Simulation summary

Q: What does revPBE give for the (10-10) surface of TaN (P-62m) (12.1 Å film)?
A: The electron work function is 4.28 eV.
In the lab, TaN (phase not stated) shows a work function of 4.3 eV (film, approximate, gate metal).

Task: estimate the GGA-PBEsol result for the (010) surface of TaNbAs2 (Imm2) (5.2 Å film).
Answer: electron work function 4.54 eV

Q: What does r²SCAN give for an ultrathin sheet of BC15 (well-separated dopants)?
A: The electron work function is 5.22 eV.

Q: What does PBE+D3(BJ) give for a sheet of TaNbS2Se2 (Cm) (1 layer)?
A: The electron work function is 5.70 eV.

Task: estimate the GGA-PBE result for the (0001) Rh3Si2 surface (P-3m1) (15.1 Å thick film).
Answer: electron work function 4.63 eV

Q: What does GGA-PBEsol give for the (10-11) Ag4Te3 surface (R-3m) (3.6 Å thick film)?
A: The electron work function is 5.39 eV.

Q: What does r²SCAN give for the (110) Nb2WCrN2 surface (P4mm) (6.5 Å thick film) (remark: doubtful)?
A: The electron work function is 3.77 eV.

Q: What does GGA-PBEsol give for the (001) Cd3SSe2 surface (Immm) (11.8 Å thick film)?
A: The electron work function is 5.01 eV.

Task: estimate the GGA-PBE result for the (11-20) hexagonal YSi2 surface (6.1 Å thick film).
Answer: electron work function 4.01 eV
In the lab, YSi2 (phase not stated) shows a work function of 3.48 eV (thermionic emission).

Q: What does PBE+D3(BJ) give for a sheet of Janus PtSSe (P3m1) (3 layers) (remark: doubtful)?
A: The electron work function is 5.59 eV.

Task: estimate the GGA-PBEsol result for the (001) MoSi surface (P213) (4.8 Å thick film).
Answer: electron work function 4.69 eV

Q: What does PBE+rVV10L give for the (001) fcc In surface (14.4 Å thick film)?
A: The electron work function is 3.97 eV.
Measurements on In (I4/mmm) find a work function of 4.02 eV.

Task: estimate the GGA-PBE result for the (11-20) surface of NiSnAs2 (R3m) (8.0 Å film).
Answer: electron work function 4.32 eV

Q: What does PW91 give for the (0001) hcp Cu surface (10.5 Å thick film)?
A: The electron work function is 4.44 eV.
In the lab, Cu (phase not stated) shows a work function of 4.65 eV (polycrystal or average over low-index faces).

Q: What does GGA-PBEsol give for an ultrathin sheet of GeIn2Te4?
A: The electron work function is 5.14 eV.

Q: What does r²SCAN give for an ultrathin sheet of TbLaTe6 (Amm2) (1 layer thick) (remark: not the ground state; doubtful)?
A: The electron work function is 4.97 eV.

Task: estimate the GGA-PBEsol result for the (100) LiMnAs surface (P4/nmm) (9.6 Å thick film) (remark: not the ground state).
Answer: electron work function 3.40 eV

Task: estimate the GGA-PBE result for the (100) WMoSi4 surface (C2/m) (15.6 Å thick film).
Answer: electron work function 4.47 eV

Q: What does r²SCAN give for the (11-20) HfZrN2 surface (P-6m2) (7.9 Å thick film)?
A: The electron work function is 3.97 eV.

Task: estimate the BLYP result for the (11-20) surface of TaS (P-6m2) (8.2 Å film).
Answer: electron work function 3.44 eV

Task: estimate the GGA-PBE result for the (001) orthorhombic RhGe surface (9.7 Å thick film).
Answer: electron work function 4.48 eV

Q: What does GGA-PBEsol give for the (001) surface of MnP-type PdSi (Pnma) (9.1 Å film)?
A: The electron work function is 4.74 eV.

Q: What does GGA-PBEsol give for the (10-10) MoAl5 surface (P6322) (4.2 Å thick film)?
A: The electron work function is 4.41 eV.

Q: What does GGA-PBEsol give for a (11-20) film of PdAu (about 7 Å thick ({110} on the underlying cubic axes), with Pt for the outermost Pd)?
A: The electron work function is 5.17 eV.

Q: What does LDA give for a sheet of Ta2PdS6 (C2/m) (1 layer)?
A: The electron work function is 5.87 eV.

Q: What does r²SCAN give for the (100) Hf2CSi surface (Pmn21) (6.4 Å thick film)?
A: The electron work function is 4.11 eV.

Q: What does HSE03 give for the (100) Bi2O2S surface (I4/mmm) (5.7 Å thick film)?
A: The electron work function is 4.69 eV.

Task: estimate the GGA-PBE result for the (100) surface of IrPtGe2 (Pmn21) (9.1 Å film).
Answer: electron work function 4.76 eV

Q: What does PBE+D3(BJ) give for an ultrathin sheet of Bi2Te3-type In2Te3 (1 layer thick)?
A: The electron work function is 5.33 eV.

Q: What does GGA-PBE give for the (100) TiNiSi surface (P4/nmm) (5.4 Å thick film)?
A: The electron work function is 4.19 eV.

Task: estimate the GGA-PBEsol result for the (001) surface of CrB-type CaSi (Cmcm) (7.7 Å film).
Answer: electron work function 3.49 eV

Task: estimate the GGA-PBE result for the (10-10) surface of hexagonal FeGe (P6/mmm) (5.7 Å film).
Answer: electron work function 4.44 eV